{"formula": "IrSn4", "sg": "Ccce", "case": "+1.5% biaxial strain in the (001) plane", "xc": "r2SCAN meta-GGA", "longest distance from Ir to its first shell of neighbours [Å]": 2.783, "strain normal to the (001) plane [%]": -1.057}
{"formula": "CaIrS2O", "sg": "Cmcm", "case": "at 10 GPa", "xc": "r2SCAN meta-GGA", "longest distance from Ir to its first shell of neighbours [Å]": 2.315, "change in volume [%]": -8.526}